Simulation summary

Pt5Ga3 (Pbam)
functional: r2SCAN meta-GGA
bare plasma frequency ωpl: 3.86 eV
r.m.s. Fermi speed: 5.43 ×10⁵ m/s
product of electrical resistivity ρ and carrier mean free path λ: 19.5 ×10⁻¹⁶ Ω m²
min. plasma freq.: 3.26 eV
maximum plasma energy ħω_p: 4.50 eV
ρλ along the most favorable axis: 15.6 ×10⁻¹⁶ Ω m²

Zr3RhPt2ZnAl2 (Amm2)
functional: r2SCAN meta-GGA
bare plasma frequency ωpl: 3.51 eV
r.m.s. Fermi speed: 3.75 ×10⁵ m/s
product of electrical resistivity ρ and carrier mean free path λ: 16.5 ×10⁻¹⁶ Ω m²
min. plasma freq.: 2.03 eV
maximum plasma energy ħω_p: 5.19 eV
ρλ along the most favorable axis: 8.34 ×10⁻¹⁶ Ω m²

Ir7Si (Fm-3m)
functional: r2SCAN meta-GGA
bare plasma frequency ωpl: 7.21 eV
r.m.s. Fermi speed: 6.81 ×10⁵ m/s
product of electrical resistivity ρ and carrier mean free path λ: 7.02 ×10⁻¹⁶ Ω m²

Ni2Pt (Immm)
functional: r2SCAN meta-GGA
bare plasma frequency ωpl: 6.54 eV
r.m.s. Fermi speed: 4.26 ×10⁵ m/s
product of electrical resistivity ρ and carrier mean free path λ: 6.13 ×10⁻¹⁶ Ω m²
min. plasma freq.: 6.34 eV
maximum plasma energy ħω_p: 6.88 eV
ρλ along the most favorable axis: 5.63 ×10⁻¹⁶ Ω m²

Zr2WSi2 (P4/mbm)
functional: r2SCAN meta-GGA
bare plasma frequency ωpl: 2.48 eV
r.m.s. Fermi speed: 3.84 ×10⁵ m/s
product of electrical resistivity ρ and carrier mean free path λ: 32.9 ×10⁻¹⁶ Ω m²
min. plasma freq.: 2.39 eV
maximum plasma energy ħω_p: 2.52 eV
ρλ along the most favorable axis: 31.7 ×10⁻¹⁶ Ω m²

Sc2V4Zn3N3 (C2/c)
functional: r2SCAN meta-GGA
bare plasma frequency ωpl: 1.76 eV
r.m.s. Fermi speed: 1.69 ×10⁵ m/s
product of electrical resistivity ρ and carrier mean free path λ: 28.9 ×10⁻¹⁶ Ω m²
min. plasma freq.: 1.52 eV
maximum plasma energy ħω_p: 1.93 eV
ρλ along the most favorable axis: 25.1 ×10⁻¹⁶ Ω m²

Y3InTe (P21/m)
functional: r²SCAN+rVV10
bare plasma frequency ωpl: 2.13 eV
r.m.s. Fermi speed: 3.06 ×10⁵ m/s
product of electrical resistivity ρ and carrier mean free path λ: 35.1 ×10⁻¹⁶ Ω m²
min. plasma freq.: 1.51 eV
maximum plasma energy ħω_p: 2.53 eV
ρλ along the most favorable axis: 24.8 ×10⁻¹⁶ Ω m²

KCuMn2Br8 (P-3)
functional: r²SCAN+U+rVV10
bare plasma frequency ωpl: 0.38 eV
r.m.s. Fermi speed: 1.25 ×10⁵ m/s
product of electrical resistivity ρ and carrier mean free path λ: 449 ×10⁻¹⁶ Ω m²
min. plasma freq.: 0.37 eV
maximum plasma energy ħω_p: 0.40 eV
ρλ along the most favorable axis: 439 ×10⁻¹⁶ Ω m²

Sr2RhAuAl4 (Amm2)
functional: r2SCAN meta-GGA
bare plasma frequency ωpl: 3.79 eV
r.m.s. Fermi speed: 5.43 ×10⁵ m/s
product of electrical resistivity ρ and carrier mean free path λ: 19.9 ×10⁻¹⁶ Ω m²
min. plasma freq.: 3.17 eV
maximum plasma energy ħω_p: 4.44 eV
ρλ along the most favorable axis: 15.4 ×10⁻¹⁶ Ω m²

TiPd3Au (P-1)
functional: r2SCAN meta-GGA
bare plasma frequency ωpl: 2.92 eV
r.m.s. Fermi speed: 3.37 ×10⁵ m/s
product of electrical resistivity ρ and carrier mean free path λ: 21.5 ×10⁻¹⁶ Ω m²
min. plasma freq.: 2.49 eV
maximum plasma energy ħω_p: 3.54 eV
ρλ along the most favorable axis: 16.4 ×10⁻¹⁶ Ω m²

Pd7SnSe2 (I4/mmm)
functional: r2SCAN meta-GGA
bare plasma frequency ωpl: 3.74 eV
r.m.s. Fermi speed: 3.94 ×10⁵ m/s
product of electrical resistivity ρ and carrier mean free path λ: 15.2 ×10⁻¹⁶ Ω m²
min. plasma freq.: 3.43 eV
maximum plasma energy ħω_p: 3.89 eV
ρλ along the most favorable axis: 13.0 ×10⁻¹⁶ Ω m²

NiPt2Cu (R-3m)
functional: r2SCAN meta-GGA
bare plasma frequency ωpl: 6.92 eV
r.m.s. Fermi speed: 5.86 ×10⁵ m/s
product of electrical resistivity ρ and carrier mean free path λ: 7.39 ×10⁻¹⁶ Ω m²
min. plasma freq.: 4.97 eV
maximum plasma energy ħω_p: 7.71 eV
ρλ along the most favorable axis: 6.18 ×10⁻¹⁶ Ω m²